We ran HSE06 hybrid DFT on a nanosheet of InBiSe3 (remark: doubtful) and found that its electron affinity χ is 4.33 eV.

When tetragonal Cu4Nb2TiTa (space group P4mm) (at 16 GPa) is calculated with r2SCAN meta-GGA, the N(E) within ~0.2 eV of EF is 0.751 states/eV per atom.

We ran TPSS on trigonal Al2InN2As (space group P3m1) and found that its N(E) within ~0.2 eV of EF is 0.131 states/eV per atom.

We ran DFT (PBEsol) on rhombohedral Ti8C5 (space group R-3m) and found that its atomic volume is 12.1 Å^3/atom.

We ran PBE+D3 on tetragonal Zn4CdSe5 (space group I-4m2) (-1% (100) biaxial strain) and found that its conduction-band effective mass is 0.09 m₀.

We ran DFT-LDA on Ga2PAs (space group P-4m2) and found that its atomic volume is 21.2 Å^3/atom.

When orthorhombic MoRu11 (space group Pmm2) (+3% strain along the [100] axis, no transverse cell relaxation) is calculated with GFN1-xTB (tight binding), the strain energy per atom is 13.05 meV per atom and the σ_uniaxial (tensile > 0) is 8.861 GPa.

When trigonal NbTaVC3 (space group P-3m1) (P-3m1-ordered, unlike-pair fraction 33%) is calculated with DFT (PBEsol), the N(E) within ~0.4 eV of EF is 0.405 states/eV per atom and the relative energy vs. P3m1 ordering is -0.839 meV per atom.